Simulation summary

Compound	Symmetry	Case	Functional	Electrons' deformation potential [eV]
GaInTeSe	R3m	temperature: 600, bands: hse06, carriers: electrons, doping: 19	strained cells' levels (r2SCAN, without spin-orbit coupling)	2.5